Zr6AgIn (Pm-3), neutral Zr vacancy, 32-atom cell; HLE17; density of states within about 0.4 eV of the Fermi level: 1.207 states/eV per atom
tin sesquiselenide (Sn2Se3) (Pnma), (001)-oriented surface, film thickness 7.1 Å; MS1; calculated smallest direct gap: 1.031 eV
MgZrCo (Cmcm); r²SCAN+rVV10; density of states within about 0.2 eV of the Fermi level: 0.622 states/eV per atom
C15 TaCo2 (Fd-3m), substitutional W impurity at the Co site, site fraction 1/16; DFT (r2SCAN); substitution energy: 0.51 eV
Ba2Ga4PSe7 (C222), short dopant–dopant distance; hybrid DFT (HSE06); shortest distance between the two P atoms: 3.808 Å
TiW2NbO8(010) slab (Cmmm), film thickness 10.3 Å; HISS+SOC (remark: doubtful: it includes the strain energy of another functional's geometry); surface energy: 1.34 J/m2
YScO3 (Pnma); DFT (r2SCAN); volume: 12.2 Å³/atom
Ta5VSn2 (P-4m2), Sb substituting for Sn, 1 in 8; MS1 (remark: doubtful: it includes the strain energy of another functional's geometry); substitution energy: -0.35 eV
Hf2Ta3Si4 (P21/c); DFT-PBEsol; volume: 16.0 Å³/atom
Sr2IrCo (R3m); SevenNet-l3i5 (machine-learned potential); volume: 32.1 Å³/atom
YZr2N3 (I4/mmm); DFT (LDA) (remark: doubtful: it includes the strain energy of another functional's geometry); formation energy: -2.20 eV/atom
RbCrVCl6(11-20) slab (P312), film thickness 6.2 Å; DFT (r2SCAN); mean distance to the nearest neighbour: 2.390 Å; distance between the film's outermost nuclei: 6.154 Å; shortest distance between two atoms: 2.225 Å
MgHfPd2 (P63/mmc), neutral Hf-on-Mg antisite, 32-atom cell; DFT (r2SCAN); density of states within about 0.4 eV of the Fermi level: 0.579 states/eV per atom
ZnAl4GeN6 (Cm), substitutional As impurity at the N site (site 4 of 4), site fraction 1/18; hybrid DFT (HSE06); calculated widest gap near the Fermi level: 3.079 eV; calculated gap between filled and empty levels: 3.079 eV
HfNi2Cu (I4/mmm); PET-OMat-S (machine-learned potential); volume: 13.3 Å³/atom
AgIn2PSe2(100) slab (I-4m2), film thickness 8.4 Å; MACE-MPA-0 (machine-learned potential); surface energy: 0.36 J/m2
In3Se4 (R-3m), substitutional Ni impurity at the In site (3-fold site), site fraction 1/12; r²SCAN+rVV10; lattice constant a: 3.969 Å; lattice constant c: 37.88 Å; mean distance from the doped site to its 3 nearest neighbours: 2.482 Å; change in volume per atom: -2.356 %
cesium dibromoiodide (CsIBr2) (R-3m), (11-20)-oriented surface, film thickness 9.6 Å; r²SCAN+SOC (remark: doubtful: it includes the strain energy of another functional's geometry); surface energy: 0.09 J/m2
LiNbO3-type zinc metagermanate, substitutional Si impurity at the Zn site, site fraction 1/8; hybrid DFT (HSE06) (remark: doubtful: it includes the strain energy of another functional's geometry); substitution energy: -0.19 eV
CaV2O5 (P21/m), substitutional Ba impurity at the Ca site, site fraction 1/4; hybrid DFT (HSE06); substitution energy: 0.48 eV
Li2RaGeTe2Se2 (Fmm2); MS0 (remark: doubtful: it includes the strain energy of another functional's geometry); energy of mixing from Li2RaGeSe4 and Li2RaGeTe4 in the I-42m structure: 17.08 meV/atom
Cd2HgSSe2(110) slab (Cmc21), film thickness 12.8 Å; r²SCAN+D3(BJ)-ATM; ionization potential: 5.93 eV
Y3N2 (R-3m); DFT-PBEsol; volume: 18.0 Å³/atom
Zn2SnSe4 (P-42m), neutral Se vacancy defect, cell size N_atoms = 28; hybrid DFT (HSE06); calculated widest gap near the Fermi level: 1.612 eV; calculated gap between filled and empty levels: 1.612 eV
CuAgIn2Sb2S8 (Imm2); DFT (r2SCAN); mean distance from Cu to its 4 nearest neighbours: 2.334 Å
HgZn2SSe2 (Cm); r²SCAN+D4+SOC; calculated band gap: 0.83 eV
Ca3ZnMnO6 (R-3c), substitutional In impurity at the Zn site, site fraction 1/4; DFT-PBEsol (remark: not the ground state); net spin moment of the cell: 11 μB; largest spin moment on one atom: 2.352 μB
Ag3SiTe4 (I-42m), substitutional Ga impurity at the Si site, site fraction 1/5; DFT (LDA) (remark: doubtful: it includes the strain energy of another functional's geometry); substitution energy: -0.52 eV
La4Au3Pb (Pmm2); HSE12s; density of states within about 0.4 eV of the Fermi level: 0.818 states/eV per atom
Cd4SnSe5(100) slab (I4/mmm), film thickness 6.0 Å; DFT (r2SCAN); surface energy: 0.63 J/m2
NbFeGe(010) slab (Pnma), film thickness 5.7 Å; HSE12s; calculated band gap: 0.00 eV
Hf3In4 (P4/mbm); HSE12; density of states within about 0.4 eV of the Fermi level: 0.453 states/eV per atom